Computed values

Calculations on a defect pair of an O self-interstitial and Zr on the Y site in cubic Y$_2$O$_3$ (charge -1, on the Y site with 6 O at 2.25 to 2.33 Å, atom: Y with 7 O at 2.25 to 2.45 Å, 2.3 Å from the defect) with r²SCAN ΔSCF (remark: such values missed their lab check, which had only other elements) yield a core-level Y 3d binding-energy shift (relative to the same site in the perfect crystal) of -0.32 eV, a core-level Y 3d binding-energy shift (relative to the mean over Y's sites in the perfect crystal) of -0.35 eV, an initial-state part of the Y 3d shift (relative to the same site in the perfect crystal) of -0.30 eV and a final-state (screening) part of the Y 3d shift (relative to the same site in the perfect crystal) of -0.02 eV.